r2SCAN meta-GGA predicts that Br1 I2 K3 (10-13) in P-3m1 has a surface energy per unit area of 0.17 J m⁻².
r2SCAN+rVV10 predicts that Au2 Rb6 Se1 (112) in Immm (remark: perhaps lowered by a distortion) has a surface energy per unit area of 0.22 J m⁻².
r2SCAN+rVV10 gives the (11-20) facet of aluminium monosulfide (AlS) in R3m a surface energy per unit area of 1.01 J m⁻².
r2SCAN meta-GGA gives In4 La1 Ni1 (150) in Cmcm (NSP calculation) a surface energy per unit area of 0.87 J m⁻².
r2SCAN+rVV10 gives Cd2 Cu1 In1 Se4 (102) in I-42m a surface energy per unit area of 0.53 J m⁻².
r2SCAN meta-GGA predicts that Be1 Co1 Re1 (013) in Imma has a surface energy per unit area of 3.17 J m⁻².
r2SCAN meta-GGA predicts that the (101) facet of indium oxide fluoride (InOF) in Fddd has a surface energy per unit area of 0.91 J m⁻².
r2SCAN meta-GGA predicts that the (110) facet of sodium antimony hexafluoride (NaSbF6) in Fm-3m has a surface energy per unit area of 0.21 J m⁻².
r2SCAN+rVV10 predicts that Bi2 F7 Tl1 (010) in Cmmm has a surface energy per unit area of 0.19 J m⁻².
r2SCAN+rVV10 gives C6H14N4 (11-1) in C2/c a surface energy per unit area of 0.13 J m⁻².
r2SCAN meta-GGA predicts that Cu1 La1 Nb2 O7 (101) in P4/mmm has a surface energy per unit area of 0.85 J m⁻².
r2SCAN meta-GGA gives Cu1 Si1 Ti1 (013) in Pnma a surface energy per unit area of 2.07 J m⁻².
r2SCAN meta-GGA gives Cr1 O6 Sc1 Te1 (2-1-14) in P-31c a surface energy per unit area of 1.42 J m⁻².
r2SCAN meta-GGA predicts that the (12-32) surface of NaSr3RuO6 in R-3c has a surface energy per unit area of 1.21 J m⁻².
r2SCAN meta-GGA gives the (0001) surface of Ti5Sn3O in P63/mcm a surface energy per unit area of 1.36 J m⁻².
r2SCAN meta-GGA predicts that ordered Ba0.75Sr0.25O (011) in Amm2 has a surface energy per unit area of 0.42 J m⁻².